Computed values

## MgLa3N in Pmmm, (010)-plane biaxial strain: -2%
HSE12s results
theoretical band gap: 0.00 eV

## Ni2Cu2In5Bi in P3m1
r2SCAN+rVV10 results
theoretical band gap: 0.00 eV

## TaNi4Al5 in P4/mmm, (001)-plane biaxial strain: +1%
HSE06 hybrid DFT results
theoretical band gap: 0.00 eV

## BaLaNiRuO6 in I-4
HSE06 hybrid DFT results
remark: doubtful: the run may have ended in a false, metastable or unconverged electronic or spin state
theoretical band gap: 1.44 eV

## PtPdSi2 in P21/m, (010)-plane biaxial strain: +2.4%
optB88-vdW results
theoretical band gap: 0.00 eV

## Fe5Co6In in Immm, (001) biaxial strain, ε_∥ = +1.6%, ε_⊥ = 0
HSE06 hybrid DFT results
theoretical band gap: 0.00 eV

## MnPt2Al in Cmmm, +2% biaxial strain in the (010) plane
WC results
remark: not the ground state
theoretical band gap: 0.00 eV

## Ba2Pt4CuGe3 in P-4m2, constrained to the Ba2Au4CuGe3 lattice
DFT (PBEsol) results
theoretical band gap: 0.00 eV